First-principles data

SiO2 (amorphous, F coverage 4.1 nm⁻²), etch step (*O)SiF3 + COF2(g) → *OCOF + SiF4(g) (COF2 breaking the last Si-O back bond; once the site has reacted with 2 HF), at the Si that starts bonded to F at 1.56, F at 1.57, F at 1.57 and O at 1.60 Å, whose 1.60 Å bond breaks, 1.45 nm² cell
functional: HSE06-D3(BJ)//r2SCAN+rVV10
remark: one edge is a state of the slab's back; one patch of a glass that a learned potential made; one site of one small amorphous model; the surface is metastable, as it has a lower form
calculated gap of the thin slab with its surface states (before the step): 7.71 eV
highest occupied level of the slab (before the step, relative to vacuum): -9.67 eV
lowest unoccupied level of the slab (before the step, relative to vacuum): -1.96 eV
calculated gap of the thin slab with its surface states (at the transition state): 7.66 eV
calculated gap of the thin slab with its surface states (after the step, with any gaseous product gone): 7.53 eV
highest occupied level of the slab (after the step, with any gaseous product gone, relative to vacuum): -9.67 eV

H-covered Si(110) with one adatom bound to each topmost Si, etch step (*Si)(*SiH)Si(OH)2 + H2O(g) + NH3(g) → (*Si)Si(OH)3 + *SiH2 + NH3(g) (H2O breaking the Si-Si chain bond, with NH3 as the proton's relay; once the site has reacted with 1 H2O), 1.25 nm² cell
functional: HSE06-D3(BJ)//r2SCAN+rVV10
remark: its k-points omit Γ, so the gap may be too wide
calculated gap of the thin slab with its surface states (before the step): 2.48 eV
highest occupied level of the slab (before the step, relative to vacuum): -5.43 eV
lowest unoccupied level of the slab (before the step, relative to vacuum): -2.95 eV